Calculated properties

Ga2Sc2La2O (I4/mmm, tetragonal)
functional: r2SCAN
elastic constant (C11): 143 GPa
elastic constant (C12): 50.9 GPa
elastic constant (C13): 27.5 GPa
elastic constant (C33): 97.1 GPa
elastic constant (C44): 33.1 GPa
elastic constant (C66): 78.7 GPa